DFT results

Compound; Space group; System; Method; Result
trigonal PbSeTeZn; P3m1, no. 156; -; PET-OMat-S+D3(BJ) (machine-learned potential); bulk modulus K 27 GPa
tetragonal Ba3Mg4Zn4; I-42m, no. 121; -; PBEsol; electronic DOS in a window of about ±0.4 eV centered on the Fermi energy 0.822 states/eV per atom
tetragonal Co3NiSi8; P4/mmm, no. 123; Al on the Co site (site 1 of 2), substituted fraction x = 1/12; PBEsol; electronic DOS in a window of about ±0.4 eV centered on the Fermi energy 0.231 states/eV per atom
CoPt2Pd; R-3m; (11-20) surface, 4.1 Å film; PBEsol; calculated electronic band gap 0.00 eV